[DFT-r2SCAN] Rb4BeP2 (R-3m): formation energy from the elements = -0.5 eV/atom
[r2SCAN+U] CrSiO3 (Pnma): V/N = 11 Å^3/atom
[DFT-HSE06] Te2O5 (P21): calculated band gap E_g = 3.2 eV
[DFT-PBE] In3Mg (P4/mmm): formation energy from the elements = 0.0 eV/atom